First-principles data

silicon at a Σ7 (0001) twist boundary in hexagonal close-packed ruthenium, occupying Ru lattice sites, 0.75 solutes per nm² by PBEsol + Landauer transport (remark: the same calculation in r2SCAN missed its lab check on pure metals' clean boundaries; may not be converged) -> specific resistance added to the clean boundary's 0.012 fΩ m², specific resistance 0.637 fΩ m², mean electron reflection probability 51.6 %, Landauer conductance per area 0.8107 ×10¹⁵ S/m²
Ru at the Σ3 (112)[1-10] symmetric tilt grain boundary (coherent twin) in bcc Mo, substituting for Mo, 8.22 solute atoms per nm² by r2SCAN + Landauer transport (remark: this method missed its lab check on pure metals' clean boundaries; the solute changed the boundary's structure; may not be converged) -> specific resistance added to the clean boundary's 0.105 fΩ m², specific resistance 0.765 fΩ m², mean electron reflection probability 47.8 %, Landauer conductance per area 0.6248 ×10¹⁵ S/m²
Mo substituting for Ru at the Σ5 (310)[001] symmetric tilt grain boundary in CsCl-type RuAl, 3.55 solute atoms per nm² by r2SCAN + Landauer transport (remark: this method missed its lab check on pure metals' clean boundaries; may not be converged) -> specific resistance added to the clean boundary's 0.47 fΩ m², specific resistance 2.87 fΩ m², mean electron reflection probability 78.9 %, Landauer conductance per area 0.2754 ×10¹⁵ S/m²
Ru_Al substitution at the Σ5 (210)[001] STGB in Cu3Au-type Al3Sc, solute coverage 0.89 atoms/nm² by PBEsol + Landauer transport (remark: the same calculation in r2SCAN missed its lab check on pure metals' clean boundaries; may not be converged) -> specific resistance added to the clean boundary's 0.63 fΩ m², specific resistance 2.11 fΩ m², mean electron reflection probability 54.9 %, Landauer conductance per area 0.2608 ×10¹⁵ S/m²
N at the Σ9 (221)[1-10] symmetric tilt grain boundary in fcc Rh, interstitial, 1.15 solute atoms/nm² by r2SCAN + Landauer transport (remark: this method missed its lab check on pure metals' clean boundaries; may not be converged) -> specific resistance added to the clean boundary's 0.031 fΩ m², specific resistance 0.436 fΩ m², mean electron reflection probability 49.6 %, Landauer conductance per area 1.139 ×10¹⁵ S/m²
Σ75 (3 -4 0)/(2 -11 10) asymmetric GB (52.2°) of CsCl-type NiAl with Ni occupying Al sites, 3.25 antisite defects per nm², lowest-energy structure found by LAK + Landauer transport (remark: the same calculation in r2SCAN missed its lab check on pure metals' clean boundaries; includes any change in the boundary's own structure; may depend on the cell's size; may not be converged) -> specific resistance added to the clean boundary's 0.037 fΩ m²
H-decorated asymmetric Σ75 (3 -4 0)/(2 -11 10) GB (52.2°) in fcc Cu, minimum-energy arrangement found, solute density 4.17 atoms nm⁻² by LAK + Landauer transport (remark: the same calculation in r2SCAN missed its lab check on pure metals' clean boundaries; the solute changed the boundary's structure; may depend on the cell's size; may not be converged) -> specific resistance added to the clean boundary's 0.073 fΩ m², specific resistance 0.275 fΩ m², mean electron reflection probability 24.3 %, Landauer conductance per area 0.8831 ×10¹⁵ S/m²
Ni substituting for Si at the asymmetric 104° grain boundary (2 -3 5)/(-1 0 -1) in MnP-type NiSi, 6.33 antisite defects per nm², lowest-energy structure found by LAK + Landauer transport (remark: the same calculation in r2SCAN missed its lab check on pure metals' clean boundaries; includes any change in the boundary's own structure; may depend on the cell's size; may not be converged) -> specific resistance added to the clean boundary's 0.81 fΩ m²
W_Al substitution at the (101)[010] STGB in θ-CuAl2, solute coverage 1.08 atoms/nm² by LAK + Landauer transport (remark: the same calculation in r2SCAN missed its lab check on pure metals' clean boundaries; a lower structure of the clean boundary exists; may not be converged) -> specific resistance added to the clean boundary's 0.197 fΩ m², specific resistance 0.874 fΩ m², mean electron reflection probability 45.5 %, Landauer conductance per area 0.5211 ×10¹⁵ S/m²
Mn-decorated Σ5 (210)[001] symmetric tilt GB in face-centred cubic Ir, occupying Ir lattice sites, 1.21 solutes per nm² by LDA + Landauer transport (remark: the same calculation in r2SCAN missed its lab check on pure metals' clean boundaries; what a magnetic solute adds depends strongly on the functional; may not be converged) -> specific resistance added to the clean boundary's 0.037 fΩ m², specific resistance 0.480 fΩ m², mean electron reflection probability 49.9 %, Landauer conductance per area 1.039 ×10¹⁵ S/m²
Σ75 (3 -4 0)/(2 -11 10) asymmetric GB (52.2°) of CsCl-type IrAl with Ir occupying Al sites, 1.49 antisite defects per nm², lowest-energy structure found by r2SCAN + Landauer transport (remark: this method missed its lab check on pure metals' clean boundaries; includes any change in the boundary's own structure; a lower structure may exist; may not be converged) -> specific resistance added to the clean boundary's -0.83 fΩ m²
Cu substituting for Si at the Σ5 (310)[001] symmetric tilt grain boundary in fluorite CoSi2, solute coverage 1.12 atoms/nm² by r2SCAN + Landauer transport (remark: this method missed its lab check on pure metals' clean boundaries; a lower structure may exist; may not be converged) -> specific resistance added to the clean boundary's 0.060 fΩ m², specific resistance 2.41 fΩ m², mean electron reflection probability 65.7 %, Landauer conductance per area 0.2724 ×10¹⁵ S/m²
phosphorus incorporated on the silicon sublattice at the [1-10]-axis (112) symmetric tilt grain boundary of C11b-phase MoSi2, solute coverage 1.22 atoms/nm² by LAK + Landauer transport (remark: the same calculation in r2SCAN missed its lab check on pure metals' clean boundaries; may not be converged; sensitive to the cell, as the crystal has few channels) -> specific resistance added to the clean boundary's -3.4 fΩ m², specific resistance 13.0 fΩ m², mean electron reflection probability 60.2 %, Landauer conductance per area 0.04628 ×10¹⁵ S/m²
nickel at a Σ7 (321)[-111] symmetrical tilt grain boundary in body-centered cubic tungsten, occupying W lattice sites, 1.06 solutes per nm² by PBEsol + Landauer transport (remark: the same calculation in r2SCAN missed its lab check on pure metals' clean boundaries; may not be converged) -> specific resistance added to the clean boundary's 0.1 fΩ m², specific resistance 1.21 fΩ m², mean electron reflection probability 52.4 %, Landauer conductance per area 0.4348 ×10¹⁵ S/m²
S substituting for Si at the (113) twin boundary in C54 TiSi2, 1.4 solute atoms per nm², with a the shortest axis and c the longest by r2SCAN + Landauer transport (remark: this method missed its lab check on pure metals' clean boundaries; may not be converged) -> specific resistance added to the clean boundary's 0.38 fΩ m², specific resistance 2.05 fΩ m², mean electron reflection probability 55.3 %, Landauer conductance per area 0.2689 ×10¹⁵ S/m²
Si at the Σ3 (112)[1-10] symmetric tilt grain boundary in fcc Al, substituting for Al, 1.28 solute atoms per nm² by r2SCAN + Landauer transport (remark: this method missed its lab check on pure metals' clean boundaries; the solute changed the boundary's structure; may not be converged) -> specific resistance added to the clean boundary's -0.023 fΩ m², specific resistance 0.315 fΩ m², mean electron reflection probability 30.9 %, Landauer conductance per area 0.9793 ×10¹⁵ S/m²